Calculated properties

With PET-MAD-S 1.6 (machine-learned potential), we obtain for ScGaO3 [Pnma] (+1.5% uniaxial strain along [001], other dimensions held) an E_strain of 2.350 meV/atom and a stress along the uniaxial loading direction (positive for tension) of 4.970 GPa.

Calculations on cubic CeNi4Cd [F-43m, cubic] (-0.75% uniaxial strain along [001]) with DFT (PBE) yield an E_strain of 0.293 meV/atom and a stress along the uniaxial loading direction (positive for tension) of -0.781 GPa.